DFT results

According to PBE+D3(BJ), Sn$_{2}$GeSe$_{6}$ (#162) (remark: without LO-TO splitting) has a maximum zone-center phonon frequency (no LO-TO splitting) of 256 1/cm.
At the vdW-DF level, the (11-20) surface of Sc2CuGeN4 (P-6m2) (5.1 Å film) shows a mean density of states in a window of roughly ±0.2 eV centred on E$_{F}$ of 0.304 states/eV per atom.
According to PBEsol, TiMoSi$_{2}$ (#31) (remark: doubtful: it includes the strain energy of another functional's geometry) has a formation energy from the elements of -0.58 eV atom⁻¹.
At the PBEsol level, GaAlO$_{3}$ (#161) shows a lattice parameter a of 4.890 Å, a c lattice constant of 13.20 Å, a calculated density of 5.273 g/cm^3, an average nearest-neighbor distance ⟨d$_{NN}$⟩ of 1.885 Å and an average bond length from Al to its 6 closest atoms of 1.923 Å.
At the PBE level, Al$_{2}$TaNbO$_{8}$ (#8) shows a calculated density of 5.229 g/cm^3, an average nearest-neighbor distance ⟨d$_{NN}$⟩ of 1.877 Å, a lattice parameter a of 12.26 Å, a unit-cell edge length b of 3.801 Å, a c lattice constant of 6.523 Å and a lattice angle β of the conventional cell of 107.7 °.
According to r2SCAN, HfSnO4 (P21212) has a volume of 12.0 Å^3/atom.
According to vdW-DF-C09, ZrGeSi4N8 (Pm) has an electron effective mass m* of 0.74 m₀.
According to PBE, sulvanite-type copper tantalum sulfide has a volume of 21.5 Å^3/atom.
According to PBEsol, $\mathrm{Th_{i}}$[0] in ThRhSi$_{3}$ (#107) (25-atom cell) has a mean density of states in a window of roughly ±0.4 eV centred on E$_{F}$ of 0.419 states/eV per atom.
At the PET-OMat-S+D3(BJ) (machine-learned potential) level, InSb$_{3}$Te$_{6}$ (#8) (remark: doubtful) shows a volume of 31.0 Å^3/atom.
According to PBEsol, the (11-20) surface of Ti2InC (P63/mmc) (7.8 Å film) has a specific surface energy of 2.46 J m⁻².
According to PBE+D3(BJ), Se2S (C2) has a computed E$_{g}$ of 0.94 eV.
According to PBEsol, the (010) face of Mg$_{3}$ZnO$_{4}$ (#12) (6.0 Å film) has an EA of 3.31 eV.
According to PBE, a film with its surfaces parallel to the (11$\bar{2}$0) planes of YGa$_{2}$ (about 13 Å thick, with Pb for the outermost Ga) has a computed E$_{g}$ of 0.00 eV.
According to LDA, the (111) face of diamond-cubic germanium (6.7 Å film, hydrogen-capped) has a computed minimum direct energy gap of 0.897 eV.
According to LAK, As$_{15}$Te (#8) (far pair) (remark: doubtful: it includes the strain energy of another functional's geometry) has a binding energy E$_{b}$ of the defect pair (negative for attraction) of -0.320 eV.